Calculated properties

Crystal; Space group; System; Functional; Remark; Result
α-Al2O3; No. 167; arsenic substitutional on aluminum (As_Al), charge +1, spin 1/2, about C3 symmetry, nucleus: Al with 6 O at 1.85 to 1.97 Å, 3.54 Å from the atom with the most spin, mean of 3 alike; HSE06; this charge is never the stable one; "Voronoi spin population of the atom 0.002 electrons; p contribution to the site's PAW-sphere spin magnetisation 0.001 electrons; d-orbital spin population in the atom's PAW sphere 0.001 electrons"
Si; -; technetium at a substitutional site (Tc_Si), charge +1, spin 1, about Td symmetry, nucleus: Tc with 4 Si at 2.41 to 2.42 Å, part of the defect and with the most spin; PBEsol on HSE06 geometries; "not fully relaxed; another electronic state than HSE06's; not a gapped ground state in this method"; Voronoi spin population of the atom 0.499 electrons